First-principles data

## KLi2YP2 [P-3m1]
TASK results
calculated excess of the least direct gap over the band gap in TASK: 0.72 eV

## BiIn3Te4 [I4/mmm]
r²SCAN+rVV10 results
energy of formation: -0.32 eV/atom

## Os4Te3Se5 [R3]
r²SCAN+rVV10 results
density: 11.03 g/cm³
energy above competing phases: 35 meV/atom
cohesive energy: 4.82 eV/atom

## V3GaB8 [P-6m2]
DFT (r2SCAN) results
energy of formation: -0.50 eV/atom

## Cd2GeTe4 [I-4]
r²SCAN+rVV10 results
volume: 32.8 Å³/atom

## Au2Hg [Immm]
r²SCAN+rVV10 results
density: 17.90 g/cm³
energy above competing phases: 61 meV/atom
cohesive energy: 2.74 eV/atom
states at Fermi level: 0.29 per eV per atom

## CaY2S3 [P6_3/mmc]
r²SCAN, from the Fermi surface results
mean plasma frequency: 3.63 eV

## Cs2CeO3 [Cmc2_1]
DFT (r2SCAN) results
shear modulus: 14 GPa
Young's modulus: 37 GPa

## (0001)-oriented GeSe surface [R-3m]
r²SCAN+D4 results
surface energy: 0.12 J/m2

## Cd4ZnS5 [I-4]
r²SCAN+rVV10 results
volume: 23.8 Å³/atom

## CuGe2N3 [Cmc2_1]
r²SCANh results
calculated least direct gap: 1.35 eV
density: 6.22 g/cm³

## NaGe3N4 [Aea2]
r²SCAN+rVV10 results
calculated band gap: 2.71 eV

## Na2CdGeSe4 [I-4]
r²SCAN+rVV10 results
net moment: 0.00 μB/atom

## Na4SnGeBr2Cl6 [Pm]
G0W0 with spin-orbit coupling results
calculated band gap: 4.63 eV

## Zr4N4SCl2 [R-3m]
r²SCAN+D4 results
calculated least direct gap: 2.15 eV

## Cs2Si2Te5 [P213], temperature: 300
r²SCAN+rVV10 results
lattice thermal conductivity in its best direction at 300 K by the Boltzmann equation in r2SCAN: 0.20 W/(m K)
mean lattice thermal conductivity with one isotope of each element at 300 K by the Boltzmann equation in r2SCAN: 0.20 W/(m K)
share of the heat-carrying phonons' scattering that is by four-phonon collisions at 300 K by the Boltzmann equation in r2SCAN: 13.0 %
free path beyond which half of the heat is carried at 300 K by the Boltzmann equation in r2SCAN: 13.4 nm
lattice thermal conductivity along a at 300 K by the Boltzmann equation in r2SCAN: 0.20 W/(m K)
lattice thermal conductivity along b at 300 K by the Boltzmann equation in r2SCAN: 0.20 W/(m K)

## AgCu2Sc3S6 [P31m]
DFT (r2SCAN) results
calculated band gap: 1.28 eV

## Gd2MnIrB4 [P21/m], (10-1) surface
r²SCAN+rVV10 results
surface energy: 2.02 J/m2

## ZnPtF6 [R-3]
DFT (r2SCAN) results
bulk modulus: 42 GPa

## CuSiB6 [Cmce]
hybrid DFT (HSE06) results
calculated band gap: 1.53 eV

## Zn2IBr5 [C2]
r²SCANh results
volume: 35.0 Å³/atom

## (210)-oriented Ca3MgO surface [Pm-3m]
DFT (r2SCAN) results
work function: 2.93 eV

## Co3Se4 [C2/m]
DFT-LDA results
net moment: 0.00 μB/atom

## 2H delafossite AgCoO2
r²SCAN+U results
density: 7.57 g/cm³
energy above competing phases: -84 meV/atom

## CdIn2SiP4 [I-42m]
hybrid DFT (HSE06) results
calculated least direct gap: 2.06 eV
calculated band gap with spin-orbit coupling: 2.05 eV

## CaCu5 [P6/mmm]
DFT (PBEsol) results
phonon-limited resistivity at 300 K: 5.3 μΩ cm

## PbAl2O4 [P2_1]
an optimally tuned hybrid with spin-orbit coupling results
calculated band gap: 5.54 eV

## Co3ScO6 [C2/m], temperature: 300
hybrid DFT (HSE06) results
lattice thermal conductivity along c at 300 K by the Boltzmann equation in HSE06: 19.32 W/(m K)

## (210)-oriented YTa2O6 surface [Pmc2_1]
DFT (r2SCAN) results
surface energy: 1.09 J/m2

## AlP [P4_2/mnm], temperature: 300
Boltzmann equation in r²SCAN+rVV10 results
mean lattice thermal conductivity in r2SCAN with dispersion forces at 300 K: 51.4 W/(m K)
lattice thermal conductivity in its worst direction at 300 K by the Boltzmann equation in r2SCAN: 43.51 W/(m K)
ratio of the best direction's lattice thermal conductivity to the worst's at 300 K by the Boltzmann equation in r2SCAN: 1.54
mean width of the phonons, as a share of their frequency, at 300 K by the Boltzmann equation in r2SCAN: 0.50 %
share of the lattice thermal conductivity that is tunnelling between modes at 300 K by the Boltzmann equation in r2SCAN: 0.00 %
experiment: AlP (zincblende, F-43m): thermal conductivity 0.9 W/(cm K)

## Ti4TaN4 [I4/m]
Eliashberg theory (on r²SCAN's linear response, with PBEsol's spin-orbit correction) results
Sommerfeld coefficient γ in r2SCAN, with any correction for spin-orbit coupling: 11.58 mJ/(mol K²)
superconducting temperature by anisotropic Eliashberg theory in r2SCAN, with any correction for spin-orbit coupling: 2.1 K
electron-phonon coupling λ: 0.47
superconducting temperature by isotropic Eliashberg theory: 1.6 K
London penetration depth without defects in r2SCAN, with any correction for spin-orbit coupling: 72 nm
coherence length without defects in r2SCAN, with any correction for spin-orbit coupling: 205 nm

## (10-11)-oriented LiLuMo3O8 surface [P6_3mc]
DFT (r2SCAN) results
remark: may be polar
surface energy: 1.79 J/m2